Within HSE06 with independent particles, monoclinic Ba$_2$Sr$_2$AsPH$_2$ (P2$_1$, No. 4) (wavelength: 1550) is found to have an α at 1550 nm based on the HSE06 electronic structure of 0 per μm and a HSE06 high-frequency dielectric constant in the independent-particle approximation of 6.13.